According to r2SCAN + Landauer transport, Mo at the Σ3 (112)[1$\bar{1}$0] symmetric tilt grain boundary (coherent twin) in bcc W (replacing W, 8.13 solute atoms per nm²) (remark: this method missed its lab check on pure metals' clean boundaries; the functionals differ widely on the added resistance; may not be converged) has an added area-specific resistance vs. the undoped boundary of 0.029 fΩ m², an AR of 1.02 fΩ m², a mean reflection coefficient for electrons of 46.2 % and a conductance per area from the Landauer formula of 0.4506 ×10¹⁵ S/m².

According to LAK + Landauer transport, the fcc Rh Σ3(112)[1$\bar{1}$0] symmetric tilt GB with Sn solute (replacing Rh, 1.41 solute atoms per nm²) (remark: the same calculation in r2SCAN missed its lab check on pure metals' clean boundaries; may not be converged) has an added area-specific resistance vs. the undoped boundary of 0.043 fΩ m², an AR of 0.390 fΩ m², a mean reflection coefficient for electrons of 47.7 % and a conductance per area from the Landauer formula of 1.221 ×10¹⁵ S/m².

At the PBEsol + Landauer transport level, S at the (21-31) twin boundary in hcp Ru (interstitial, 3.21 solute atoms per nm²) (remark: the same calculation in r2SCAN missed its lab check on pure metals' clean boundaries; may not be converged) shows an added area-specific resistance vs. the undoped boundary of -0.002 fΩ m², an AR of 0.765 fΩ m², a mean reflection coefficient for electrons of 53.5 % and a conductance per area from the Landauer formula of 0.6998 ×10¹⁵ S/m².

At the PBEsol + Landauer transport level, phosphorus replacing ruthenium at a Σ9 (221)/[1$\bar{1}$0] symmetrical tilt grain boundary in RuAl with the CsCl structure (solute coverage of 1.25 nm⁻²) (remark: the same calculation in r2SCAN missed its lab check on pure metals' clean boundaries; may not be converged) shows an added area-specific resistance vs. the undoped boundary of 0.26 fΩ m², an AR of 1.08 fΩ m², a mean reflection coefficient for electrons of 59.8 % and a conductance per area from the Landauer formula of 0.5540 ×10¹⁵ S/m².

According to PBEsol + Landauer transport, C_i at the (101) twin boundary in TiSi$_2$ (C54) (1.24 solute atoms nm⁻², cell setting with a shortest and c longest) (remark: the same calculation in r2SCAN missed its lab check on pure metals' clean boundaries; may not be converged) has an added area-specific resistance vs. the undoped boundary of 0.207 fΩ m², an AR of 1.18 fΩ m², a mean reflection coefficient for electrons of 43.1 % and a conductance per area from the Landauer formula of 0.3661 ×10¹⁵ S/m².

According to PBEsol + Landauer transport, Ni substituted for Al at the (211) twin boundary of the θ phase CuAl$_2$ (solute coverage of 1.36 nm⁻²) (remark: the same calculation in r2SCAN missed its lab check on pure metals' clean boundaries; may include another fault beside the boundary; may not be converged) has an added area-specific resistance vs. the undoped boundary of 0.045 fΩ m², an AR of 0.912 fΩ m², a mean reflection coefficient for electrons of 47.3 % and a conductance per area from the Landauer formula of 0.5193 ×10¹⁵ S/m².

According to LDA + Landauer transport, Co substituting for Al at the Σ3 (112)[1-10] symmetric tilt grain boundary in L12 Al3Sc (1.22 solute atoms per nm²) (remark: the same calculation in r2SCAN missed its lab check on pure metals' clean boundaries; what a magnetic solute adds depends strongly on the functional; the functionals differ on the solute's moment; may not be converged; its magnetic state is unsure) has an added area-specific resistance vs. the undoped boundary of 0.42 fΩ m², an AR of 2.16 fΩ m², a mean reflection coefficient for electrons of 54.9 % and a conductance per area from the Landauer formula of 0.2541 ×10¹⁵ S/m².

At the LDA + Landauer transport level, Mn at the symmetric Σ9 (221)[1$\bar{1}$0] tilt GB in Mo (bcc) (replacing Mo, 3.36 solute atoms per nm²) (remark: the same calculation in r2SCAN missed its lab check on pure metals' clean boundaries; the functionals differ widely on the added resistance; what a magnetic solute adds depends strongly on the functional; the functionals differ on the solute's moment; may not be converged; its magnetic state is unsure) shows an added area-specific resistance vs. the undoped boundary of -0.085 fΩ m², an AR of 0.746 fΩ m², a mean reflection coefficient for electrons of 48.3 % and a conductance per area from the Landauer formula of 0.6478 ×10¹⁵ S/m².

At the r2SCAN + Landauer transport level, N at the Σ11 (332)[1$\bar{1}$0] STGB of Cu (fcc) (interstitially segregated, 3.34 solute atoms per square nanometre) (remark: this method missed its lab check on pure metals' clean boundaries; may not be converged) shows an added area-specific resistance vs. the undoped boundary of 0.295 fΩ m², an AR of 0.478 fΩ m², a mean reflection coefficient for electrons of 34.9 % and a conductance per area from the Landauer formula of 0.7308 ×10¹⁵ S/m².

According to LAK + Landauer transport, Al solute at the fcc Ir Σ7 (321)[$\bar{1}$11] STGB (replacing Ir, 3.62 solute atoms per nm²) (remark: the same calculation in r2SCAN missed its lab check on pure metals' clean boundaries; the solute changed the boundary's structure; may not be converged) has an added area-specific resistance vs. the undoped boundary of 0.085 fΩ m², an AR of 0.901 fΩ m², a mean reflection coefficient for electrons of 64.0 % and a conductance per area from the Landauer formula of 0.7101 ×10¹⁵ S/m².

At the PBEsol + Landauer transport level, Cu occupying Al sites at a symmetric tilt boundary in CsCl-type NiAl (Σ = 5, boundary plane (210), tilt axis [001]) (solute coverage of 5.45 nm⁻²) (remark: the same calculation in r2SCAN missed its lab check on pure metals' clean boundaries; may not be converged) shows an added area-specific resistance vs. the undoped boundary of 0.159 fΩ m², an AR of 0.942 fΩ m², a mean reflection coefficient for electrons of 49.1 % and a conductance per area from the Landauer formula of 0.5208 ×10¹⁵ S/m².

At the PBEsol + Landauer transport level, a (101) twin grain boundary in MnP-type NiSi decorated with interstitial F atoms (solute coverage of 0.99 nm⁻²) (remark: the same calculation in r2SCAN missed its lab check on pure metals' clean boundaries; a lower structure may exist; may not be converged) shows an added area-specific resistance vs. the undoped boundary of 0.27 fΩ m².

At the r2SCAN + Landauer transport level, Mn substituting for Co at the Σ3 (112)[1-10] symmetric tilt grain boundary in fluorite CoSi2 (0.96 solute atoms per nm²) (remark: this method missed its lab check on pure metals' clean boundaries; what a magnetic solute adds depends strongly on the functional; may not be converged) shows an added area-specific resistance vs. the undoped boundary of 0.17 fΩ m², an AR of 1.88 fΩ m², a mean reflection coefficient for electrons of 60.4 % and a conductance per area from the Landauer formula of 0.3213 ×10¹⁵ S/m².

At the r2SCAN + Landauer transport level, H solute at the fcc Al Σ3 (111)[1$\bar{1}$0] STGB (coherent twin) (interstitially segregated, 1.21 solute atoms per square nanometre) (remark: this method missed its lab check on pure metals' clean boundaries; the solute hardly binds there; the solute's site lies off the boundary plane; may not be converged; the boundary changed form in its last relaxation) shows an added area-specific resistance vs. the undoped boundary of 0.036 fΩ m², an AR of 0.172 fΩ m², a mean reflection coefficient for electrons of 19.4 % and a conductance per area from the Landauer formula of 1.128 ×10¹⁵ S/m².